1. gas-phase ligand exchange Al(CH3CH(CH3)O)(CH3)2 + AlCl3 → Al(CH3CH(CH3)O)(CH3)Cl + Al(CH3)Cl2: ωB97X-D3(BJ) Al-Cl distance (new bond in the first product) 2.11 Å, Al-Cl Mayer bond order (new bond in the first product) 1.14, Hirshfeld charge on the Al in the first product 0.60 e, Al-C distance (new bond in the second product) 1.93 Å, Al-C Mayer bond order (new bond in the second product) 1.13, Hirshfeld charge on the Al in the second product 0.56 e
2. product complex (PC) for the ligand exchange HfCl4(g) + AlI3(g) → HfCl3I(g) + AlClI2(g), calculated as a singlet: ωB97X-D3(BJ) Al-Cl distance (bond that the reaction forms) 2.18 Å, Al-Cl Mayer bond order (bond that the reaction forms) 0.88
3. WOCl4 + Al(CH3)3 → WO(CH3)Cl3 + Al(CH3)2Cl ligand-exchange transition state in the gas phase, reaction step 2 of 2 on the singlet potential energy surface: ωB97X-D3(BJ) Al-Cl distance (bond that the reaction forms) 2.17 Å, Al-Cl Mayer bond order (bond that the reaction forms) 0.89
4. gas-phase MoOCl3···AlI3 adduct formed prior to ligand exchange to MoOCl2I and AlClI2, multiplicity: doublet: ωB97X-D3(BJ) Al-Cl distance (bond that the reaction forms) 4.37 Å, Al-Cl Mayer bond order (bond that the reaction forms) 0.00
5. gaseous AlCl2(SH): PBE0-D3(BJ) Al-Cl distance (centre to ligand) 2.079 Å, Al-S distance (centre to ligand) 2.157 Å, intrinsic atomic orbital charge on the central Al 0.95 e, Bader charge on the central Al 2.35 e
6. gas-phase MoO2Cl2···AlH3 adduct formed prior to ligand exchange to MoH(O)2Cl and AlH2Cl, calculated as a singlet: ωB97X-D3(BJ) Al-Cl distance (bond that the reaction forms) 4.08 Å, Al-Cl Mayer bond order (bond that the reaction forms) 0.00
7. product complex of the gas-phase ligand exchange ScCl3 + Al(N(CH3)2)3 → Sc(N(CH3)2)Cl2 + Al(N(CH3)2)2Cl, calculated as a singlet: ωB97X-D3(BJ) Al-Cl distance (bond that the reaction forms) 2.13 Å, Al-Cl Mayer bond order (bond that the reaction forms) 1.16
8. product complex (PC) for the ligand exchange TaCl5(g) + AlI3(g) → TaCl4I(g) + AlClI2(g), calculated as a singlet: ωB97X-D3(BJ) Al-Cl distance (bond that the reaction forms) 2.23 Å, Al-Cl Mayer bond order (bond that the reaction forms) 0.73
9. the transition state of the gas-phase ligand exchange SiHCl3 + AlI3 → SiHCl2I + AlClI2, singlet path: ωB97X-D3(BJ) Al-Cl distance (forming bond) 2.27 Å, Al-Cl Mayer bond order (forming bond) 0.68
10. gaseous AlCl(AsH3)⁻, doublet, anion of: (arsine)chloroaluminium: ωB97X-D3(BJ) Al-Cl distance 2.321 Å, Al-As distance 2.661 Å, As-Al-Cl angle 86 degrees
11. product complex of the gas-phase ligand exchange RhCl(CO)2 + Al(N(CH3)2)3 → Rh(N(CH3)2)(CO)2 + Al(N(CH3)2)2Cl, calculated as a singlet: ωB97X-D3(BJ) Al-Cl distance (bond that the reaction forms) 2.15 Å, Al-Cl Mayer bond order (bond that the reaction forms) 1.12